| formula | symmetry | case | method | remark | result |
|---|---|---|---|---|---|
| Ga3Al2As3Sb2 | I-4m2 | -0.75% uniaxial strain along [110] | DFT-PBE | - | mean strain normal to the load axis 0.232 % |
| ZrMo2N3 | P-3m1 | - | RPBE | doubtful: it includes the strain energy of another functional's geometry | enthalpy of formation -0.45 eV atom⁻¹ |